Calculated properties

Compound	Space group	Case	Method	Remark	Result
Ir(CH2CHCH2)2* + O* → Ir(CH2CHCH2)(CH2CHCH)* + OH* on Ir(100)	-	-	RPBE//rev-vdW-DF2	this method puts whole depositions too far uphill	reaction energy relative to isolated adsorbed species, without coadsorbate interactions -0.59 eV
a single Na adatom on bare Si(100), with buckled dimers (p(2×2))	-	-	DFT-PBEsol	the same calculation in r2SCAN+rVV10 missed its lab check on barriers; probably depends on the cell's size	hopping diffusion barrier E_hop along the lowest-barrier direction 0.221 eV; hopping diffusion barrier E_hop along the next-easiest direction after the easiest 0.358 eV
ZnTe	-	Pb dopant on a Zn site	r2SCAN+rVV10	-	shortest Pb–Te separation, defect charge +2 2.85 Å; lead displacement from the lattice site in the +2 charge state 0.12 Å
rock salt ZnO with Hf on 2.08% of the cation sites and compensating vacancies on 2.08% of the cation sites	-	stress-free, one quasi-random Zn46HfO48 cell	DFT (r2SCAN)	the same calculation in r2SCAN+rVV10 missed its lab check	energy relative to the wurtzite-type (B4) structure 164.5 meV per formula unit
isolated Mo atom on substrate-free 1H-MoS2 single layer with two side-by-side through-thickness S divacancies	-	-	HSE06+rVV10 on r2SCAN+rVV10 geometries	not checked against measurements; leaving the opening costs more	out-of-plane migration barrier through the layer, starting at the deepest site 1.54 eV
zincblende SiC	-	Ag dopant on a Si site, 3C polytype, charge +1, spin 1, about C3v symmetry, nucleus: Ag with 4 C at 2.13 to 2.14 Å, part of the defect, 2.13 Å from the atom with the most spin	hybrid DFT (HSE06)	transition-metal guests' couplings missed their lab check; the orbital term is left out, and may be large	anisotropic ¹⁰⁷Ag hyperfine constant b (A∥ = a + 2b) 12.5 MHz
Al_Mg-doped MgZnO2 (Pmc21) at 12.5% site fraction, 2.6×10²¹ Al/cm³	-	periodically doped ordered alloy, neutral impurities, r2SCAN cell parameters from before doping, excluding SOC	DFT (r2SCAN)	the same calculation in HSE06 missed its lab check	optical effective mass along a of the undoped host in the rigid-band approximation at the same electron concentration 0.591 mₑ; electron optical effective mass along b from the rigid bands of the pristine host at equal carrier density 0.612 mₑ; Drude effective mass in the c direction of the dopant-free host with the same number of electrons in rigid bands 0.599 mₑ
clean p(2×2)-reconstructed Si0.5Ge0.5(100) surface with asymmetric dimers	-	Sn atom (in C6H18N3Sn; bonded to 3 N, and to Ge of the surface) of reacted Sn(NMe2)4 (split into C6H18N3Sn (on Ge and Si) and C2H6N (on Si)), 0.82 nm⁻² coverage	HSE06 ΔSCF on r2SCAN+rVV10 geometries	not checked against measurements; one random arrangement of the alloy; other products may be lower	Sn 3d5/2 binding energy shift with respect to the Sn atom bonded to 4 N in Sn(NMe2)4 vapour -0.18 eV
bare TiO2(101) (anatase)	-	gain peak (mostly the Mo-O stretch of O bonded to Mo) in the infrared difference spectrum (after less before, reacting groups only, field normal to the surface, 20 cm-1 line width) of the step MoO2Cl* → MoO2* + Cl* (earlier: MoO2Cl2 dissociates at its bond to Cl), 1.2 nm² supercell	r2SCAN+rVV10	such values missed their lab check in r2SCAN+rVV10; the product may have lower forms	ν̃_harm 1032 cm^-1
Ru(CH2CHCHCH2) adsorbed on Ru(10-15) precovered with 8.9 O per nm²	-	1.35 nm² cell	optB88-vdW//rev-vdW-DF2	the same calculation in rev-vdW-DF2 missed its lab check on clean surfaces; the layer rearranges into a higher form than its reference, and a lower one may exist; the search may have missed a lower arrangement of the layer	formation energy w.r.t. Ru(s) + CH4(g) + H2(g) 3.42 eV
amorphous In-Ga-Zn-O (In:Ga:Zn = 3:2:1)	-	Ga atom (neighbours O at 1.84, 1.84 and 1.88 Å; H at 1.65 Å; nearest metal In at 3.18 Å; 1.65 Å from the defect) at an O vacancy holding two H (charge 0; as two H on metals; the missing O was bonded to 2 In, 1 Ga and 1 Zn; nearest metals Zn at 1.7 Å, Ga at 2.0 Å, In at 2.8 Å, In at 2.8 Å and In at 3.2 Å)	r2SCAN ΔSCF	not checked against measurements; a learned potential made the glass; includes a lasting rearrangement of the glass	Ga 2p core-level binding energy shift relative to the Ga average in the defect-free film 0.04 eV
surface-fluorinated monoclinic HfO2(001) bearing 7.6 bridging fluorine atoms per square nanometer	-	surface Hf atom (bonded to 4 O and 2 F, and to N of the adsorbate; 0.9 Å below the adsorbate-free surface's top heavy atom) beside reacted trisilylamine (split into H6NSi2 (on Hf) and SiH3 (on O)), 0.95 nm⁻² coverage	r2SCAN ΔSCF on r2SCAN+rVV10 geometries	its lab check passed, but had no case like this; one of several forms of this termination; the surface is metastable, as it has a lower form; its calibration, in a metal, may not carry over; other products may be lower; less sure for a transition metal in a compound	Hf 4f7/2 binding energy (referenced to the vacuum level of the adsorbate-free surface, calibrated to one measured line) 22.83 eV
gas-phase silylation W((CH3)3CN)2(N(CH3)2)2 + SiH4 → W((CH3)3CN)2(N(CH3)2)(SiH3) + HN(CH3)2	-	-	r2SCAN-D4//ωB97X-D3(BJ)	not checked against measurements	activation enthalpy ΔH‡ at 298 K for the singlet pathway from isolated reactants 123.7 kJ/mol
rutile GeO2	P42/mnm	Tc dopant on a Ge site, most stable configuration of each charge state	hybrid DFT (HSE06)	the supercell may bias an open shell's anisotropy; not checked against measurements	lowest principal value of the force dipole tensor at defect charge q = 0 (positive when it dilates the crystal) 6.4 eV; second-largest principal component of the elastic dipole tensor for charge state 0 (positive if the defect expands the lattice) 9.0 eV; maximum eigenvalue of the elastic dipole tensor Pij for q = 0 (positive = expansive) 13.5 eV
vitreous GeSe2	-	one He atom, bottleneck geometry for a single cell: centre to nearest atom of the empty glass 2.31 Å, shortest guest–glass separation He···Se 2.67 Å	r2SCAN+rVV10	not checked against measurements; a learned potential made the glass	activation energy of permeability (peak of the lowest-barrier path across the glass, gas-phase reference) 0.40 eV; overall diffusion barrier along the optimal minimum-energy path (MEP) through the glass, referenced to the lowest-energy site 0.42 eV; zero-point energy correction to the permeation barrier 0.04 eV
abstraction reaction Pt(CH3)2(CO)2 + OH → Pt(CH2)(CH3)(CO)2 + H2O in the gas phase	-	-	PBE0-D3(BJ)//ωB97X-D3(BJ)	the same calculation in ωB97M-V missed its lab check on activation energies	298 K activation enthalpy for the doublet channel measured from the separated-reactant asymptote -15.5 kJ/mol
aqueous first transition state for F⁻ cleavage of the Si-N linkage in SiF3-N(SiH3)2, a cluster representing silicon nitride	-	no further explicit waters, etchant at 1 mol/L, associative path; at this point: Si-F forms	ωB97M-V/SMD//B3LYP-D4	-	WBI of the Si–N bond to the leaving group 0.80; q_IAO(central Si) 2.06 e; IAO atomic charge on the departing N atom -1.36 e; Wiberg bond index (WBI) for the incipient Si–F bond 0.07
the aqueous equilibrium [Co(H2O)6]²⁺ + C5HF6O2⁻ ⇌ [Co(C5HF6O2)(H2O)4]⁺ + 2 H2O	-	ligand, in any protonation state: hexafluoroacetylacetonate	PBE0-D3(BJ)/SMD//B3LYP-D4 with no outer waters	the same calculation in ωB97M-V/SMD missed its lab check; the method's mean absolute error on like measurements is 10.0 log units	binding constant expressed as log10 K at 25 °C 7.3
adsorbate-free NiAl(110)	-	ordered monolayer of the carboxylic acid C7H5F9O2 (R-COOH → RCOO* + ½ H2, R = 1H,1H,2H,2H-perfluorohexyl), 2.47 molecules/nm², 2 per cell	optB88-vdW on rev-vdW-DF2 geometries	this kind of calculation missed its lab check; such changes were mostly too negative; noisy by about 0.05 eV	overlayer-induced change in work function ΔW -0.93 eV
WC	P-6m2	Ir interstitial migration	DFT (r2SCAN)	-	q_Bader(Ir) at the transition state -0.71 e; magnetic moment of Ir at the transition state 0 Bohr magnetons; relaxation volume ΔV_rel at the transition state 20.5 Å3; minimum Ir-C distance at the transition state 2.00 Å; minimum Ir-W distance at the transition state 2.31 Å
Si dangling bond (backed by three Si) with added Br near the interface of SiO2 on Si0.75Ge0.25(001) strained to Si	-	Si0.75Ge0.25 side of interface 2, d = 0.8 Å	HISS	one site in one model; shallow levels aren't counted; a lower structure may be missing	stable charge state q for EF anywhere in the Si0.75Ge0.25 band gap 0.00 e
amorphous InGaZnO4 of low density (5.24 g/cm³)	-	O atom (neighbours Ga at 1.89 Å (which has 4 O), In at 2.06 Å (4 O), In at 2.22 Å (6 O)), defect-free, quenched sample 1, 1 eV broadening, energy scale calibrated to ZnO's measured peak	r2SCAN with a full core hole	such values missed their lab check; a learned potential made the glass	oxygen K-edge photoabsorption onset (defined by σ reaching 0.25 Mb) 531.22 eV; spectral centroid Ec of the oxygen K-edge absorption in the range 528 to 548 eV 538.43 eV; 1st peak energy in O K-XANES (of 3 peaks) 533.6 eV; absorption peak position E_peak at the O K edge (peak 2 of 3) 538.1 eV; energy of the 3rd of 3 absorption maxima at the oxygen K edge 540.8 eV
InGaZnO4 (R3m) with Sc on 6.25% of the Ga sites (7.7×10²⁰ cm⁻³)	-	crystal with Ga and Zn in separate layers, periodic array of neutral dopants, at the undoped r2SCAN lattice, no spin-orbit coupling	TASK on r2SCAN geometries	not checked against measurements	computed energy gap of the pure host crystal 2.672 eV; computed energy gap between the highest occupied and lowest unoccupied bands of the doped cell on the k-point mesh 2.749 eV
amorphous In-Ga-Zn-O (In:Ga:Zn = 2:1:1)	-	O atom (of a hydroxyl; neighbours In at 2.20 Å (which has 5 O), Zn at 2.27 Å (4 O), In at 2.49 Å (6 O); H at 0.977 Å; 0.98 Å from the defect) at interstitial H (charge +1; as a hydroxyl; nearest metals Zn at 2.6 Å, In at 2.6 Å, In at 2.6 Å, Zn at 3.0 Å and Ga at 3.0 Å), smeared by 1 eV, energy axis anchored to the peak position measured for ZnO	r2SCAN with a full core hole	such values missed their lab check; a learned potential made the glass	oxygen K-edge photoabsorption onset (defined by σ reaching 0.25 Mb) 532.72 eV; spectral centroid Ec of the oxygen K-edge absorption in the range 528 to 548 eV 538.77 eV; 1st peak energy in O K-XANES (of 2 peaks) 535.5 eV; absorption peak position E_peak at the O K edge (peak 2 of 2) 537.9 eV